DFT-PBEsol gives Ba9Ge4O (space group I4/m) (uniaxially strained by +1% along [001]) a strain energy per atom of 0.470 meV/atom and an applied uniaxial stress (σ > 0 for tension) of 0.448 GPa.

PET-OMat-S (machine-learned potential) predicts that Mn2CoIn (space group F-43m) (+1.2% biaxial strain in the (001) plane) has a strain energy per atom of 0.354 meV/atom and a mean in-plane normal stress in the tension-positive convention of 0.485 GPa.

MS-PBEl predicts that PbSnTe2 (space group P4/mmm) (-2.25% (001) biaxial strain) has a strain energy per atom of 13.77 meV/atom and a mean in-plane normal stress in the tension-positive convention of -3.170 GPa.

PET-MAD-S 1.6 (machine-learned potential) predicts that palladium metaarsenate (PdAs2O6) (space group P-31m) (+0.5% (10-10) biaxial strain) has a strain energy per atom of 0.406 meV/atom and a mean in-plane normal stress in the tension-positive convention of 1.194 GPa.

MACE-MPA-0+D3(BJ) (machine-learned potential) predicts that lutetium sulfide (Lu2S3) (space group R-3m) (+1% (0001) biaxial strain) has a strain energy per atom of 1.675 meV/atom and a mean in-plane normal stress in the tension-positive convention of 1.084 GPa.

PET-MAD-S 1.6 (machine-learned potential) gives CaO8SrY4 (space group F-43m) (-2.4% (001) biaxial strain) a strain energy per atom of 8.218 meV/atom and a mean in-plane normal stress in the tension-positive convention of -3.365 GPa.

PET-OMat-S (machine-learned potential) gives AlGa2N3 (space group P3m1) (-2% (0001) biaxial strain) a strain energy per atom of 12.47 meV/atom and a mean in-plane normal stress in the tension-positive convention of -9.102 GPa.

DFT-PBEsol gives niobium diphosphide (NbP2) (space group C2/m) (-3% (010) biaxial strain) a strain energy per atom of 37.32 meV/atom and a mean in-plane normal stress in the tension-positive convention of -12.92 GPa.

SevenNet-l3i5 (machine-learned potential) gives Cu3La2O6Y (space group C2/m) (+3% (001) biaxial strain) a strain energy per atom of 9.714 meV/atom and a mean in-plane normal stress in the tension-positive convention of 3.055 GPa.

PET-OMat-S (machine-learned potential) predicts that GeMn2 (space group P6_3/mmc) (uniaxially strained by -2% along [0001]) has a strain energy per atom of 3.454 meV/atom and an applied uniaxial stress (σ > 0 for tension) of -4.523 GPa.

PET-MAD-S 1.6 (machine-learned potential) gives NiAs-type PtSn (space group P63/mmc) (+1.2% shear strain between [11-20] and [1-100]) a strain energy per atom of 0.216 meV/atom and a shear stress of 0.301 GPa.

SevenNet-l3i5 (machine-learned potential) gives Ge3Se3SnTe (space group Amm2) (-1% (100) biaxial strain) a strain energy per atom of 1.004 meV/atom and a mean in-plane normal stress in the tension-positive convention of -0.628 GPa.

DFT-PBEsol gives Hg4Se2Te3Zn (space group I-4m2) (+0.5% (001) biaxial strain) a strain energy per atom of 0.195 meV/atom and a mean in-plane normal stress in the tension-positive convention of 0.217 GPa.

GFN1-xTB (tight binding) predicts that C2Ge3Si3 (space group Pmm2) (uniaxially strained by -1.2% along [001]) has a strain energy per atom of 0.759 meV/atom and an applied uniaxial stress (σ > 0 for tension) of -1.411 GPa.

PET-OMat-S (machine-learned potential) predicts that Sc2Ni6B (space group Fm-3m) (+1.6% uniaxial strain along [110]) has a strain energy per atom of 0.940 meV/atom and an applied uniaxial stress (σ > 0 for tension) of 1.504 GPa.

non-SCC DFTB (tight binding) predicts that β-tridymite silica (space group P6_3/mmc) (applied [1-100]–[0001] shear of +1.2%) has a strain energy per atom of 0.346 meV/atom and a shear stress of 0.570 GPa.

r2SCAN+rVV10 predicts that RbKSrCr2O8 (space group R3m) (+4.5% biaxial strain in the (0001) plane, other dimensions held) has a strain energy per atom of 17.86 meV/atom and a mean in-plane normal stress in the tension-positive convention of 3.762 GPa.

DFT-PBEsol predicts that Co3Fe3Pt2 (space group Fmmm) (biaxially strained by -2.25% in the (010) plane, cell otherwise fixed) (remark: doubtful) has a strain energy per atom of 20.16 meV/atom.

GFN1-xTB (tight binding) gives Bi2GeTe4 (space group R-3m) (uniaxial [11-20] strain of -3.6%, laterally clamped) a strain energy per atom of 12.02 meV/atom and an applied uniaxial stress (σ > 0 for tension) of -3.917 GPa.

MACE-MPA-0 (machine-learned potential) gives Ni3S (space group C2/m) (applied [010]–[100] shear of +3.6%) a strain energy per atom of 2.474 meV/atom and a shear stress of 1.823 GPa.

r2SCAN+D3(BJ) predicts that InS3Si (space group P-31m) (uniaxially strained by +3% along [1-100]) has a strain energy per atom of 6.478 meV/atom and an applied uniaxial stress (σ > 0 for tension) of 3.118 GPa.

MACE-MPA-0 (machine-learned potential) predicts that NbTe4 (space group P4/mcc) (-0.75% biaxial strain in the (100) plane) has a strain energy per atom of 0.923 meV/atom and a mean in-plane normal stress in the tension-positive convention of -0.677 GPa.

DFT (r2SCAN) gives H6NiPb (space group R-3m) (+1.2% (10-10) biaxial strain) a strain energy per atom of 0.540 meV/atom and a mean in-plane normal stress in the tension-positive convention of 1.025 GPa.

PET-OMat-S (machine-learned potential) gives gamma-MoNi3 (-1.2% (010) biaxial strain) a strain energy per atom of 4.379 meV/atom and a mean in-plane normal stress in the tension-positive convention of -4.965 GPa.